Relaxed structures from a DFT study of CH2C(O)CHCCH adsorbed on Al/Ir-terminated IrAl(110) precovered with 11.7 Al per nm²

They can include metastable forms and reference structures, such as a clean host or a free molecule. Learned potentials proposed many of the starting structures, and made any amorphous part.

A slab (Al44C5H4Ir32O), relaxed in rev-vdW-DF2 with the first 32 atoms held:
86
Lattice="10.4141 0 0 -3.4714 9.8185 0 0 0 25" pbc="T T F"
Ir 0.868 1.227 6
Al 3.471 1.227 6
Ir 6.075 1.227 6
Al 8.678 1.227 6
Al 0 3.682 6
Ir 2.603 3.682 6
Al 5.207 3.682 6
Ir 7.81 3.682 6
Ir -0.868 6.136 6
Al 1.736 6.136 6
Ir 4.339 6.136 6
Al 6.943 6.136 6
Al -1.736 8.591 6
Ir 0.868 8.591 6
Al 3.471 8.591 6
Ir 6.075 8.591 6
Al 0 0 8.126
Ir 2.603 0 8.126
Al 5.207 0 8.126
Ir 7.81 0 8.126
Ir -0.868 2.455 8.126
Al 1.736 2.455 8.126
Ir 4.339 2.455 8.126
Al 6.943 2.455 8.126
Al -1.736 4.909 8.126
Ir 0.868 4.909 8.126
Al 3.471 4.909 8.126
Ir 6.075 4.909 8.126
Ir -2.603 7.364 8.126
Al 0 7.364 8.126
Ir 2.603 7.364 8.126
Al 5.207 7.364 8.126
Ir 0.876 1.215 10.235
Al -0.001 3.674 10.231
Ir 2.606 3.683 10.242
Ir 7.809 3.671 10.232
Ir -0.865 6.139 10.232
Ir 4.342 6.141 10.242
Al 1.742 6.154 10.25
Ir 0.856 8.608 10.231
Al 8.665 1.207 10.262
Al 3.468 1.254 10.295
Ir 6.06 1.25 10.254
Al 5.192 3.686 10.293
Al 6.955 6.138 10.276
Al -1.737 8.573 10.265
Al 3.475 8.594 10.276
Ir 6.077 8.575 10.255
Ir 0.852 4.916 12.348
Al 1.781 9.805 12.289
Al 6.945 9.778 12.318
Ir -0.856 2.451 12.368
Al 1.702 2.462 12.434
Al 6.945 2.479 12.401
Al 3.468 4.945 12.405
Ir 6.079 4.931 12.403
Al 8.639 4.874 12.372
Ir 2.576 7.34 12.412
Al 0.029 7.395 12.413
Al 5.174 7.367 12.404
Ir -0.878 9.814 12.43
Ir 7.807 0.022 12.452
Ir -2.512 7.309 12.476
Ir 4.232 2.501 12.56
Al 3.932 0.64 14.411
Al -0.316 3.838 14.403
Al 9.472 1.099 14.492
Al 1.653 5.976 14.534
Al -2.221 8.988 14.534
Al 6.474 6.397 14.579
Al 6.05 3.688 14.688
Al 6.839 1.086 14.789
Al -1.257 6.278 14.776
Al 2.303 8.485 14.757
Al 3.541 3.352 14.932
Al 4.958 8.594 14.891
O 3.187 1.663 15.757
C 1.071 3.509 15.797
C 2.1 4.493 15.859
C 1.992 1.276 16.362
C 1.014 2.237 16.482
C -1.653 9.643 16.47
H 2.627 4.604 16.826
H -0.74 9.129 16.806
H 0.053 1.895 16.885
H -2.496 9.369 17.117

A slab (Al44C5H4Ir32O), relaxed in rev-vdW-DF2 with the first 32 atoms held:
86
Lattice="10.4141 0 0 -3.4714 9.8185 0 0 0 25" pbc="T T F"
Ir 0.868 1.227 6
Al 3.471 1.227 6
Ir 6.075 1.227 6
Al 8.678 1.227 6
Al 0 3.682 6
Ir 2.603 3.682 6
Al 5.207 3.682 6
Ir 7.81 3.682 6
Ir -0.868 6.136 6
Al 1.736 6.136 6
Ir 4.339 6.136 6
Al 6.943 6.136 6
Al -1.736 8.591 6
Ir 0.868 8.591 6
Al 3.471 8.591 6
Ir 6.075 8.591 6
Al 0 0 8.126
Ir 2.603 0 8.126
Al 5.207 0 8.126
Ir 7.81 0 8.126
Ir -0.868 2.455 8.126
Al 1.736 2.455 8.126
Ir 4.339 2.455 8.126
Al 6.943 2.455 8.126
Al -1.736 4.909 8.126
Ir 0.868 4.909 8.126
Al 3.471 4.909 8.126
Ir 6.075 4.909 8.126
Ir -2.603 7.364 8.126
Al 0 7.364 8.126
Ir 2.603 7.364 8.126
Al 5.207 7.364 8.126
Al 3.474 1.229 10.248
Ir 6.08 1.233 10.235
Al 8.674 1.215 10.235
Al 5.22 3.696 10.244
Al 1.729 6.131 10.25
Ir 4.337 6.131 10.248
Al -1.739 8.591 10.25
Ir 0.851 8.593 10.24
Al 3.471 8.582 10.232
Ir 6.07 8.596 10.24
Ir 0.879 1.221 10.254
Al 0.007 3.687 10.258
Ir 2.594 3.693 10.257
Ir 7.821 3.684 10.259
Ir -0.859 6.132 10.264
Al 6.937 6.139 10.254
Ir 4.357 2.476 12.348
Al 1.767 9.795 12.347
Al 0.015 0.007 12.441
Al 1.752 2.439 12.401
Ir 9.533 2.418 12.38
Ir 6.078 4.91 12.434
Al 8.66 4.942 12.427
Ir 2.582 7.347 12.37
Al 5.172 7.324 12.445
Al -0.021 7.364 12.441
Ir 7.777 7.402 12.358
Ir 4.331 9.784 12.367
Al 6.955 2.454 12.452
Ir 0.859 4.896 12.469
Al 3.467 4.909 12.459
Ir -0.846 9.816 12.46
Al 3.804 1.104 14.359
Al -0.194 3.633 14.36
Al 8.799 1.144 14.486
Al 5.183 3.786 14.542
Al 7.106 6.065 14.53
Al 1.777 6.327 14.538
Al -1.738 8.637 14.537
Al 3.33 8.571 14.501
Al 5.919 8.446 14.983
Al 6.31 1.344 15.184
Al 2.542 3.837 15.395
Al -0.758 6.04 15.484
O 2.792 1.894 15.666
C 0.712 3.375 16.245
C 1.793 1.215 16.341
C -0.415 4.244 16.333
C -1.495 9.597 16.441
C 0.73 2.014 16.713
H -0.459 9.332 16.713
H -1.29 3.874 16.9
H -2.198 9.127 17.139
H -0.074 1.595 17.326

A slab (Al44C5H4Ir32O), relaxed in rev-vdW-DF2 with the first 32 atoms held:
86
Lattice="10.4141 0 0 -3.4714 9.8185 0 0 0 25" pbc="T T F"
Ir 0.868 1.227 6
Al 3.471 1.227 6
Ir 6.075 1.227 6
Al 8.678 1.227 6
Al 0 3.682 6
Ir 2.603 3.682 6
Al 5.207 3.682 6
Ir 7.81 3.682 6
Ir -0.868 6.136 6
Al 1.736 6.136 6
Ir 4.339 6.136 6
Al 6.943 6.136 6
Al -1.736 8.591 6
Ir 0.868 8.591 6
Al 3.471 8.591 6
Ir 6.075 8.591 6
Al 0 0 8.126
Ir 2.603 0 8.126
Al 5.207 0 8.126
Ir 7.81 0 8.126
Ir -0.868 2.455 8.126
Al 1.736 2.455 8.126
Ir 4.339 2.455 8.126
Al 6.943 2.455 8.126
Al -1.736 4.909 8.126
Ir 0.868 4.909 8.126
Al 3.471 4.909 8.126
Ir 6.075 4.909 8.126
Ir -2.603 7.364 8.126
Al 0 7.364 8.126
Ir 2.603 7.364 8.126
Al 5.207 7.364 8.126
Ir 0.858 1.23 10.241
Al 8.681 1.245 10.241
Ir 2.589 3.671 10.248
Ir 4.338 6.13 10.231
Al 6.949 6.146 10.244
Al -1.736 8.589 10.238
Ir 0.888 8.572 10.246
Al 3.474 8.592 10.25
Ir 6.079 8.601 10.222
Al 3.47 1.22 10.254
Ir 6.071 1.232 10.255
Al 0 3.697 10.29
Al 5.205 3.67 10.259
Ir 7.797 3.699 10.26
Ir -0.857 6.138 10.267
Al 1.73 6.126 10.282
Al 3.473 4.866 12.294
Al 5.203 7.408 12.329
Ir 7.834 0.021 12.364
Al 1.683 2.394 12.407
Ir 4.336 2.433 12.431
Al 6.928 2.473 12.445
Ir 9.507 2.477 12.419
Al -1.734 4.93 12.425
Ir 6.069 4.938 12.435
Al 0.041 7.369 12.417
Ir 2.66 7.381 12.449
Ir 7.759 7.383 12.385
Ir -0.882 9.79 12.358
Al 1.71 9.81 12.393
Al 0.008 0.021 12.458
Ir 0.883 4.93 12.501
Al 6.845 6.269 14.438
Al 3.316 8.89 14.443
Al 3.387 0.974 14.534
Al 5.168 3.863 14.502
Al -1.359 8.342 14.533
Al 8.646 1.265 14.554
Al -0.157 3.525 14.601
Al 3.154 6.09 14.598
Al 2.534 3.477 14.78
Al 0.054 6.119 14.875
Al 5.911 1.49 15.186
Al 6.663 9.025 15.266
O 1.715 6.47 15.763
C 4.344 7.18 15.781
C 5.788 7.234 15.859
C 3.437 7.909 16.581
C 2.037 7.472 16.675
H 6.17 7.323 16.897
H 3.77 8.607 17.363
H 0.121 7.545 17.605
C 1.132 7.946 17.551
H 1.408 8.748 18.232

A slab (Al44C5H4Ir32O), relaxed in rev-vdW-DF2 with the first 32 atoms held:
86
Lattice="10.4141 0 0 -3.4714 9.8185 0 0 0 25" pbc="T T F"
Ir 0.868 1.227 6
Al 3.471 1.227 6
Ir 6.075 1.227 6
Al 8.678 1.227 6
Al 0 3.682 6
Ir 2.603 3.682 6
Al 5.207 3.682 6
Ir 7.81 3.682 6
Ir -0.868 6.136 6
Al 1.736 6.136 6
Ir 4.339 6.136 6
Al 6.943 6.136 6
Al -1.736 8.591 6
Ir 0.868 8.591 6
Al 3.471 8.591 6
Ir 6.075 8.591 6
Al 0 0 8.126
Ir 2.603 0 8.126
Al 5.207 0 8.126
Ir 7.81 0 8.126
Ir -0.868 2.455 8.126
Al 1.736 2.455 8.126
Ir 4.339 2.455 8.126
Al 6.943 2.455 8.126
Al -1.736 4.909 8.126
Ir 0.868 4.909 8.126
Al 3.471 4.909 8.126
Ir 6.075 4.909 8.126
Ir -2.603 7.364 8.126
Al 0 7.364 8.126
Ir 2.603 7.364 8.126
Al 5.207 7.364 8.126
Ir 6.076 1.233 10.242
Al -0.007 3.678 10.245
Ir 2.604 3.676 10.244
Al 5.208 3.679 10.241
Ir -0.872 6.133 10.247
Al 1.737 6.131 10.239
Ir 4.339 6.139 10.237
Ir 0.867 8.595 10.247
Al 3.482 8.605 10.238
Ir 0.874 1.217 10.256
Al 3.471 1.227 10.25
Al 8.678 1.239 10.253
Ir 7.809 3.682 10.266
Al 6.944 6.132 10.251
Al -1.741 8.581 10.259
Ir 6.078 8.593 10.256
Al 0.011 0.018 12.427
Al 5.208 0.016 12.386
Ir 7.82 0.017 12.389
Ir -0.867 2.475 12.428
Al 1.708 2.454 12.414
Ir 4.326 2.458 12.389
Ir 0.878 4.907 12.37
Al 3.483 4.928 12.405
Ir 6.056 4.894 12.399
Al 5.205 7.348 12.416
Al 0.011 7.356 12.368
Ir 2.631 7.39 12.385
Ir 7.793 7.354 12.414
Al 6.93 2.447 12.486
Al 8.668 4.919 12.475
Ir -0.868 9.807 12.452
Al 3.347 1.318 14.437
Al 1.756 6.129 14.395
Al 3.51 8.578 14.437
Al 8.806 1.236 14.519
Al -0.054 3.692 14.535
Al 5.18 3.715 14.515
Al 6.73 6.058 14.53
Al -1.665 8.511 14.467
Al 6.145 8.575 15.128
Al 2.546 3.753 15.161
Al -1.328 5.796 15.494
C 0.988 7.509 15.602
Al 6.77 2.111 15.8
O 4.01 0.562 15.917
C -0.391 7.557 15.904
C 1.987 8.498 16.094
C 5.088 0.032 16.447
H -0.679 8.214 16.747
H 2.727 8.062 16.785
C 5.906 0.892 17.267
H 5.309 1.609 17.845
H 6.672 0.38 17.86

A slab (Al44C5H4Ir32O), relaxed in rev-vdW-DF2 with the first 32 atoms held:
86
Lattice="10.4141 0 0 -3.4714 9.8185 0 0 0 25" pbc="T T F"
Ir 0.868 1.227 6
Al 3.471 1.227 6
Ir 6.075 1.227 6
Al 8.678 1.227 6
Al 0 3.682 6
Ir 2.603 3.682 6
Al 5.207 3.682 6
Ir 7.81 3.682 6
Ir -0.868 6.136 6
Al 1.736 6.136 6
Ir 4.339 6.136 6
Al 6.943 6.136 6
Al -1.736 8.591 6
Ir 0.868 8.591 6
Al 3.471 8.591 6
Ir 6.075 8.591 6
Al 0 0 8.126
Ir 2.603 0 8.126
Al 5.207 0 8.126
Ir 7.81 0 8.126
Ir -0.868 2.455 8.126
Al 1.736 2.455 8.126
Ir 4.339 2.455 8.126
Al 6.943 2.455 8.126
Al -1.736 4.909 8.126
Ir 0.868 4.909 8.126
Al 3.471 4.909 8.126
Ir 6.075 4.909 8.126
Ir -2.603 7.364 8.126
Al 0 7.364 8.126
Ir 2.603 7.364 8.126
Al 5.207 7.364 8.126
Ir 0.878 1.223 10.246
Al 3.466 1.21 10.24
Al 0 3.684 10.241
Ir 2.596 3.67 10.215
Al 5.205 3.674 10.241
Ir 7.796 3.696 10.246
Al 1.73 6.133 10.238
Ir 4.343 6.146 10.223
Ir 6.081 1.221 10.26
Al 8.681 1.233 10.258
Ir -0.878 6.135 10.268
Al 6.952 6.146 10.277
Al -1.738 8.574 10.293
Ir 0.876 8.581 10.257
Al 3.475 8.606 10.26
Ir 6.089 8.598 10.254
Al 3.485 4.87 12.289
Al 5.196 7.391 12.316
Ir 7.824 0.019 12.441
Al 0.05 0.055 12.41
Ir 4.308 2.43 12.36
Ir -0.854 2.487 12.37
Al 6.96 2.467 12.413
Ir 0.925 4.906 12.379
Ir 6.029 4.886 12.419
Al 8.646 4.903 12.436
Al 0.002 7.345 12.425
Ir 2.607 7.354 12.419
Ir -0.836 9.796 12.424
Al 1.727 2.445 12.478
Ir 7.797 7.332 12.502
Al 1.75 9.807 12.455
Al 5.253 3.472 14.445
Al 1.98 5.936 14.417
Al 3.514 1.173 14.548
Al 8.774 1.461 14.537
Al -0.284 3.9 14.533
Al 3.449 8.439 14.517
Al 5.664 6.093 14.591
Al -1.615 8.735 14.589
Al 6.1 8.749 14.775
Al -1.663 6.141 14.933
Al 6.218 1.061 15.186
Al 2.085 3.203 15.379
O 7.081 5.757 15.76
C 3.005 4.955 15.876
C 4.483 4.976 15.89
H 2.576 5.174 16.877
C 6.648 5.378 17.028
C 5.235 5.075 17.056
H 4.766 5.029 18.048
H -1.883 5.687 17.985
C 7.491 5.378 18.082
H 7.133 5.061 19.059

A slab (Al44C5H4Ir32O), relaxed in rev-vdW-DF2 with the first 32 atoms held:
86
Lattice="10.4141 0 0 -3.4714 9.8185 0 0 0 25" pbc="T T F"
Ir 0.868 1.227 6
Al 3.471 1.227 6
Ir 6.075 1.227 6
Al 8.678 1.227 6
Al 0 3.682 6
Ir 2.603 3.682 6
Al 5.207 3.682 6
Ir 7.81 3.682 6
Ir -0.868 6.136 6
Al 1.736 6.136 6
Ir 4.339 6.136 6
Al 6.943 6.136 6
Al -1.736 8.591 6
Ir 0.868 8.591 6
Al 3.471 8.591 6
Ir 6.075 8.591 6
Al 0 0 8.126
Ir 2.603 0 8.126
Al 5.207 0 8.126
Ir 7.81 0 8.126
Ir -0.868 2.455 8.126
Al 1.736 2.455 8.126
Ir 4.339 2.455 8.126
Al 6.943 2.455 8.126
Al -1.736 4.909 8.126
Ir 0.868 4.909 8.126
Al 3.471 4.909 8.126
Ir 6.075 4.909 8.126
Ir -2.603 7.364 8.126
Al 0 7.364 8.126
Ir 2.603 7.364 8.126
Al 5.207 7.364 8.126
Ir 0.877 1.218 10.248
Al 3.478 1.227 10.244
Ir 6.087 1.228 10.25
Al 0.001 3.677 10.236
Ir 2.614 3.681 10.227
Al 5.211 3.682 10.242
Ir 7.813 3.678 10.242
Ir -0.87 6.141 10.243
Al 1.734 6.134 10.248
Ir 4.324 6.144 10.25
Al 6.936 6.141 10.237
Al -1.739 8.588 10.25
Al 8.675 1.223 10.27
Ir 0.867 8.583 10.251
Al 3.477 8.597 10.288
Ir 6.059 8.605 10.26
Al 1.756 9.8 12.344
Al 0.013 0.018 12.428
Ir 4.348 2.439 12.387
Ir -0.847 2.458 12.393
Al 1.759 2.469 12.383
Ir 0.863 4.891 12.356
Al 3.466 4.868 12.448
Ir 6.063 4.916 12.374
Al 8.659 4.926 12.395
Al 5.17 7.338 12.42
Ir 7.779 7.376 12.371
Ir -0.857 9.814 12.425
Ir 7.805 0.009 12.497
Al 6.974 2.474 12.454
Ir 2.575 7.326 12.463
Al -0.017 7.353 12.461
Al 3.587 1.152 14.425
Al 5.333 3.726 14.502
Al -0.191 3.834 14.459
Al 1.724 5.985 14.528
Al 6.939 6.033 14.484
Al 3.358 8.479 14.528
Al -1.745 8.656 14.483
Al 9.189 1.342 14.65
Al 6.06 8.553 14.977
Al 6.655 1.484 15.142
Al -0.953 6.244 15.239
O 2.678 2.227 15.654
Al 3.139 4.188 15.908
C 4.717 0.458 15.959
C 2.443 9.514 15.998
C 3.179 2.053 16.947
H 2.847 9.322 17.01
C 4.151 1.084 17.121
C 2.817 3.21 17.734
H 1.73 3.358 17.838
H 4.557 0.921 18.126
H 3.356 3.355 18.673
